We ran r²SCAN-D4//PBE0-D3(BJ) on gaseous NiCl2(NH3) and found that its triplet → BS singlet spin-state energy ΔE is 43.4 kJ/mol. When gaseous Bi(NMe2) is calculated with ωB97M-V//PBE0-D3(BJ) (remark: a ground state's spin is unsure), the triplet → BS singlet spin-state energy ΔE is 9.9 kJ/mol. We ran ωB97M(2)//PBE0-D3(BJ) on gaseous Bi(OH) and found that its triplet → BS singlet spin-state energy ΔE is 26.4 kJ/mol. When gaseous IrF3 is calculated with PBE0-D3(BJ), the triplet → BS singlet spin-state energy ΔE is 34.4 kJ/mol. We ran ωB97M(2)//PBE0-D3(BJ) on gaseous PdF2 (remark: spin-orbit coupling is treated only roughly; a ground state's spin is unsure) and found that its triplet → BS singlet spin-state energy ΔE is 7.1 kJ/mol. When gaseous MoOCl2 is calculated with ωB97M(2)//PBE0-D3(BJ), the energy of the broken-symmetry singlet relative to the triplet is 27.6 kJ/mol.